Computed values

compound & case & functional & remark & Bader charge on Hf at the site of attack [e] & Bader charge q(O) of the leaving atom [e] & Bader charge on the O atom of the molecule [e] & partial charge (Bader) on the transferred H [e] \\
\hline
non-crystalline HfSiO₄ & reaction Hf-O + CH3OH → Hf-OCH3 + H-O of one molecule with one Hf-O bond, reactant complex, one 1.87 Å Hf–O bond chosen for a low-energy product, attacked Hf bonded to 6 O, leaving O bonded to 2 Hf at 149° to the reacting bond & r²SCAN+rVV10 & a learned potential made the glass; other bonds change too & 2.64 & -1.24 & -1.23 & 0.65 \\